[hybrid DFT (HSE06)] barium calcium lead selenide Ba₂CaPbSe₄ (P2/m, no. 10): calculated direct gap E_g^dir = 2.89 eV, bandgap calculated with spin–orbit coupling (SOC) = 2.41 eV, calculated min. direct gap (incl. SOC) = 2.52 eV
[r2SCAN+rVV10] GdAsTe (Pnma): calculated direct gap E_g^dir = 0.34 eV, bandgap calculated with spin–orbit coupling (SOC) = 0.28 eV
[hybrid DFT (HSE06)] langbeinite-type W₃Mg₂Cs₂O₁₂: calculated direct gap E_g^dir = 6.41 eV, bandgap calculated with spin–orbit coupling (SOC) = 6.38 eV, calculated min. direct gap (incl. SOC) = 6.40 eV
[DFT (r2SCAN)] lithium erbium fluoride LiErF₄ (I4₁/a, no. 88) (remark: 4f levels left out): calculated direct gap E_g^dir = 8.91 eV